{"formula": "Al1 Mo2 Ti3", "sg": "#123", "case": "neutral Al-on-Mo antisite (AlMo), 24 atoms per supercell", "xc": "vdW-DF3-opt1", "electronic density of states near the Fermi level (within about 0.4 eV) [states/eV per atom]": 0.937}
{"formula": "Mg5Si3", "sg": "I4/mcm", "xc": "HSE06", "electronic density of states near the Fermi level (within about 0.4 eV) [states/eV per atom]": 0.244}
{"formula": "SbP", "sg": "P-1", "case": "neutral P interstitial, 36-atom cell", "xc": "HSE06+D3(BJ)", "electronic density of states near the Fermi level (within about 0.4 eV) [states/eV per atom]": 0.140}
{"formula": "Al1 Ca1 Cu2", "sg": "#166", "case": "neutral native Cu interstitial (Cu_i), 32 atoms per supercell", "xc": "HISS", "electronic density of states near the Fermi level (within about 0.4 eV) [states/eV per atom]": 0.326}
{"formula": "Ir1 La2 Pd1", "sg": "#225", "case": "Ni replacing Ir (NiIr), 1-in-8 replacement", "xc": "HISS", "electronic density of states near the Fermi level (within about 0.4 eV) [states/eV per atom]": 0.484}
{"formula": "Al1 C1 Ce3", "sg": "#166", "xc": "PBEsol", "electronic density of states near the Fermi level (within about 0.4 eV) [states/eV per atom]": 2.833, "DOS spin polarization near E_F [%]": 24.99, "highest spin magnetic moment among all atomic sites [μ_B]": 0.314}
{"formula": "Ba5 Li1 Nb4 O15", "sg": "#166", "case": "neutral Nb vacancy defect (VNb) (6-fold site), 25 atoms per supercell", "xc": "HISS", "electronic density of states near the Fermi level (within about 0.4 eV) [states/eV per atom]": 0.634}
{"formula": "B6 Mo1 V2", "sg": "#191", "case": "Ti replacing vanadium (Ti_V), 1-in-6 replacement", "xc": "mBEEF", "electronic density of states near the Fermi level (within about 0.4 eV) [states/eV per atom]": 0.367}